Simulation summary

| Crystal | Symmetry | Case | Theory | Polycrystalline P-wave velocity [km s⁻¹] | Speed of sound (shear waves, polycrystal) [km s⁻¹] | Debye temperature from elastic wave velocities [K] | observed |
|---|---|---|---|---|---|---|---|
| monoclinic GaAl₂PAs₂ | Cm | - | PBEsol | 5.897 | 3.344 | 395.1 | - |
| Pd | Fm-3m | at 4 GPa | PET-OMAD-S (machine-learned potential) | 4.665 | 1.754 | 244.3 | Pd (Fm-3m) at ambient pressure: longitudinal speed of sound = 4372 m/s (polycrystal, 293 K), transverse speed of sound = 1.958 km/s (298 K, quasi-isotropic), Debye temperature = 270 K (resistivity, Bloch-Grüneisen fit, high-temperature value (theta/3 to theta)) |
| zincblende AlAs | F4̄3m | under uniaxial strain of -1% in the [111] direction | PBEsol | 5.839 | 3.272 | 382.9 | unstrained AlAs (F-43m): longitudinal speed of sound = 5.7 km/s (approximate, derived from GaAs/AlAs superlattice line frequencies with elastic model, along growth axis, Raman folded acoustic phonons); unstrained AlAs (cubic, F-43m): Debye temperature = 417 K (300 K) |
| cubic BeTe | F4̄3m | at 6 GPa | PET-OMAD-S (machine-learned potential) | 4.963 | 2.733 | 332.4 | - |
| rocksalt SrSe | Fm3̄m | - | PBE | 4.190 | 2.480 | 259.6 | - |
| cubic ScAs | Fm3̄m | same cell size and shape as ScS | PET-OMAD-S (machine-learned potential) | 6.493 | 3.373 | 436.9 | - |
| rocksalt SnSe | - | - | PET-OMAD-S (machine-learned potential) | 3.720 | 1.895 | 212.6 | SnSe (Pnma): transverse speed of sound = 1250 m/s (ultrasonic pulse echo); SnSe (phase not stated): Debye temperature = 210 K (80 K); SnSe (α, Pnma): longitudinal speed of sound = 2717 m/s |
| zincblende GaAs | F4̄3m | +1.2% biaxial strain parallel to (001) | PBEsol | 4.823 | 2.847 | 330.4 | unstrained GaAs (F-43m): longitudinal speed of sound = 5.24 km/s, transverse speed of sound = 3.35 km/s (300 K); unstrained GaAs (cubic, F-43m): Debye temperature = 344 K |